- Pd segregant at the Al-terminated Cu(111)/α-Al2O3(0001) coincidence interface, most stable solute position, Γ = 1/0.72 atoms/nm², 13:4 interface supercell, twisted by 13.9°, Al2O3 lattice strained -4.2% and -4.2%: r²SCAN (remark: an idealized interface, with no sites tried inside the Al2O3) closest Pd-Al separation at the solute atom 2.54 Å, closest Pd-Cu separation at the solute atom 2.55 Å, closest Pd-O separation at the solute atom 3.42 Å, net Bader charge of the Pd solute -0.76 e, Voronoi cell volume of the Pd solute 13.4 Å3